Computed values

harmonic transition-state theory on r²SCAN+rVV10//rev-vdW-DF2 run on reaction IrCp(CO)2* + O* → Ir(cyclo[CCHCHCHCH])(CO)2* + OH* on Ir(111) precovered with 7.4 O per nm², supercell area of 1.61 nm² (remark: the same calculation in rev-vdW-DF2 missed its lab check on clean surfaces' barriers; may be too fast, as any rise to the separated fragments isn't counted) finished: log10 of the forward reaction rate per site in s⁻¹ at unit coverages and 200 °C = -5.0, log10 of the forward reaction rate per site in s⁻¹ at unit coverages and 300 °C = -1.9, log10 of the forward reaction rate per site in s⁻¹ at unit coverages and 400 °C = 0.3
HSE06 hybrid DFT run on MgO in Fm-3m, Os on Mg's site, charge -1, spin 1/2, about D4h symmetry, nucleus: Mg with 6 O at 1.90 to 2.13 Å, 4.33 Å from the atom with the most spin, mean of 2 alike (remark: the isotropic part lacks core polarization) finished: isotropic part of the ²⁵Mg hyperfine tensor = -9.78 MHz, anisotropic ²⁵Mg hyperfine coupling constant b (A∥ = a + 2b) = -0.54 MHz
HSE06+D3(BJ) run on oxygen vacancy near the interface between amorphous Al₂O₃ and SnO(001), depth 7.6 Å in SnO from interface 2, 4 Sn nearest neighbours (remark: one site in one model; this method missed its lab check) finished: isotropic HFCC (119Sn) of the atom with the largest spin population, charge state +1 = 280.0 MHz
transition-state theory with Eckart tunneling on PBE0-D3(BJ)//ωB97X-D3(BJ) run on gas-phase ligand exchange MoOCl₄ + CH₃C(O)OH → MoO(CH₃C(O)O)Cl₃ + HCl (remark: the same calculation in ωB97M-V missed its lab check on rates; overstated, as the saddle lies below the reactants) finished: log10 rate constant (cm3 molecule-1 s-1, 100 °C, high-P limit) = -13.7, log10 rate constant (cm3 molecule-1 s-1, 200 °C, high-P limit) = -13.9, log10 rate constant (cm3 molecule-1 s-1, 300 °C, high-P limit) = -14.0, log10 rate constant (cm3 molecule-1 s-1, 400 °C, high-P limit) = -14.0
r²SCAN on r²SCAN+rVV10 geometries run on hydroxylated α-cristobalite SiO₂(101) (single silanols, 4.9 OH/nm²), O atom (in a molecule with no bond to the surface; bonded to B and C; accepting an H bond from O; one of 3 alike) of intact adsorbed B(OEt)3, coverage 0.61 × 10¹⁴ cm⁻² finished: Bader atomic charge q(O) in the electronic ground state = -1.37 e, atoms-in-molecules (AIM) charge on O with the core vacancy present and its charge counted = -0.78 e, number of electrons gained by the adsorbate on core-hole formation from Bader analysis, which overestimates the charge transfer = 0.08, initial-state ΔBE(O 1s) range across like atoms (max − min) = 0.24 eV
r²SCAN on HSE06 geometries run on 4H-SiC, Mg-for-Si substitution next to a Ga-for-Si substitution (MgSi–GaSi), 4H polytype, charge -1, spin 1, on the hexagonal site of Si and the quasi-cubic site of Si, about C1 symmetry, nucleus: Si with 4 C at 1.85 to 1.89 Å, 5.02 Å from the atom with the most spin (remark: the ground state is unsure; the isotropic part lacks core polarization) finished: Fermi-contact hyperfine coupling a for silicon-29 = 12.8 MHz, anisotropic ²⁹Si hyperfine constant b (A∥ = a + 2b) = 0.26 MHz
HSE06 hybrid DFT run on HfO2 in Pca21, Ti on Hf's site next to interstitial H, in its lowest form at each charge (remark: not checked against measurements) finished: charge-state transition level (0/2-) referenced to the VBM = 4.33 eV, pressure derivative of the (0/-2) level position above the valence-band maximum = 10 meV/GPa, pressure dependence of the (0/-2) level depth below E_C, d(E_C − E_T)/dP = -1 meV/GPa
ωB97X-D3(BJ) run on reaction of ScBr₃ with H₂O₂ to form Sc(OOH)Br₂ and HBr in the gas phase finished: Sc–O internuclear separation for the new bond in the first-listed product = 1.94 angstrom, first-product Mayer bond order for the newly created Sc–O bond = 1.24, charge on Sc in the first product from Hirshfeld population analysis = 0.61 e, H-Br bond length in the second product (bond formed by the reaction) = 1.42 angstrom, second-product Mayer bond order for the newly created H–Br bond = 0.99
HSE06 hybrid DFT run on C interstitial near the nitrided SiO₂/4H-SiC interface on the polar faces, 5.5 Å into the amorphous SiO2 from interface 1, the Si face, (0001), of 4H-SiC against nitrided SiO2, bonded to 1 O + 1 Si at charge +2, bonded to 1 O + 2 Si at charge -1 (remark: one site in one model; includes a wider rearrangement of the stack; this method missed its lab check) finished: ε(+2/0) − E_VBM, 4H-SiC = 0.50 eV, ε(+2/0) relative to the conduction band minimum of 4H-SiC, measured downward = 2.63 eV, +2/0 trap level above the valence band edge of amorphous SiO₂ = 3.01 eV, conduction band minimum of amorphous SiO₂ minus the (+2/0) charge transition level = 4.46 eV
optB88-vdW//rev-vdW-DF2 run on the reaction HCl* → Cl* + H* on Al-terminated RuAl(100) precovered with 5.6 Cl per nm², 1.07 nm² cell (remark: not checked against measurements; an adsorbed state may be short-lived; the search may have missed a lower arrangement of the layer) finished: reaction energy relative to isolated adsorbed species, without coadsorbate interactions = -1.04 eV
PBEsol on r²SCAN geometries run on an extra In atom in amorphous W2C, relaxed from the largest voids, mean over sites (remark: the same calculation in r2SCAN missed its lab check; a learned potential made the glass; single hops understate the barrier to diffusion) finished: minimum migration energy for one hop = 2.71 eV
optB88-vdW//rev-vdW-DF2 run on (CH₃)₂NNH₂* → N(CH₃)₂* + NH₂* step on acac-precovered Mo(110) (2.3 acac nm⁻²), 1.75 nm² cell, acac: acetylacetonate (remark: the same calculation in rev-vdW-DF2 missed its lab check on clean surfaces' barriers; the layer has a lower arrangement that the search missed; any barrier to entering the layer is left out) finished: energy of the activated complex relative to the reactant in the gas phase = -0.77 eV
r²SCAN+rVV10 run on fluorinated m-ZrO₂(001) [7.5 bridging F nm⁻², 1.9 O nm⁻² → 2 F each], reaction O(surface) + 2 HF(g) → 2 F(surface) + H2O(g), 1.07 nm² supercell (remark: not checked against measurements; a rebuilt layer, which a real surface needn't reach) finished: mean energy of reaction for building up this coverage from zero = -1.82 eV, mean reaction energy between 0.9 nm⁻² and this coverage = -1.77 eV
HSE06 ΔSCF on r²SCAN+rVV10 geometries run on amorphous InGaZnO₄ with a surface OH density of 6.9 nm⁻², Ga atom (in C2H7GaNO; bonded to O and N, and to 2 O of the surface) of the adsorbed product of the step O-Ga(NMe2)2* + H2O → O-Ga(NMe2)(OH)* + HNMe2 (earlier: Ga(NMe2)3 monomer binds at O-H and loses NMe2 as HNMe2), coverage 0.86 × 10¹⁴ cm⁻² (remark: its lab check passed, but had no case like this; one small patch, and a learned potential made the glass; the surface is metastable, as it has a lower form; its calibration, in a metal, may not carry over; the product may have lower forms) finished: BE(Ga 2p3/2) relative to E_vac of the surface prior to adsorption (single-line experimental calibration) = 1122.57 eV
r²SCAN+rVV10 run on CoCp2 adsorbed on GaN(0001), with OH on three in four of the top Ga atoms and H2O on the rest, not dissociated, surface concentration 0.95E14 cm-2 (remark: the gap nearly closes, so it's sensitive to the cell and method; the slab has an unscreened polarization field; the surface is metastable, as it has a lower form) finished: closest nonbonded contact between adsorbate H and surface O = 2.44 angstrom, largest change in Co-C bond length on adsorption = -0.034 angstrom, largest C-C bond length change upon adsorption = -0.012 angstrom
r2SCAN meta-GGA run on PtAl₂ in No. 225, Ti-for-Pt substitution (TiPt) (remark: not checked against measurements) finished: dissolution energy of Ti with elemental bulk Ti and Pt as reference states = 4.60 eV